First-principles data

Calculations on WC-type ZrTe with MACE-MPA-0 (machine-learned potential) (remark: without LO-TO splitting) yield an ω_max(Γ) of 189 cm-1.

With DFT-PBEsol, we obtain for γ-AlH3 (ε_[100] = +1%, uniaxial) a static dielectric constant κ of 9.7.

With Stillinger-Weber (force field), we obtain for HgZn4S3Se2 [Cm] (+2% isotropic strain within the (0001) plane) a strain energy of 6.300 meV/atom and an average in-plane stress (σ_xx + σ_yy)/2 (tensile > 0) of 2.340 GPa.

With DFT-PBE, we obtain for CoRuAl2 [P4/mmm] (at 6 gigapascals) a volume of 12.2 A^3/atom.

With SevenNet-l3i5 (machine-learned potential), we obtain for NiFe [R-3m] an energy relative to the P4/mmm phase of 64.15 meV/atom.

Calculations on tr6-CaSi2 with DFT-PBEsol yield a D(E_F) of 0.184 states/eV per atom.

Calculations on SrPCl [I4mm] with optB88-vdW (remark: without LO-TO splitting) yield an ω_max(Γ) of 300 cm-1.

With DFT-PBE, we obtain for SrIn2P2 [P6_3/mmc] (ε_[0001] = -1.5%, uniaxial) a calculated minimum direct band gap of 0.298 eV.